With r²SCAN+rVV10, we obtain for the etch step *CoCl + *Cl → CoCl2(g) (the Co is an adatom, and takes Cl from the terrace) on Cl-covered Co(0001) (7.1 Cl atoms per nm² on the terrace) (0.84 nm² cell) a Co-Cl distance at the transition state (a bond that the reaction forms) of 2.67 Å, a Co-Cl distance at the transition state (a bond that the reaction breaks, shortest of 3) of 2.35 Å, a Co-Cl distance at the transition state (a bond that the reaction breaks, longest of 3) of 2.49 Å and a lower bound on the transition state's imaginary frequency of 35 cm-1.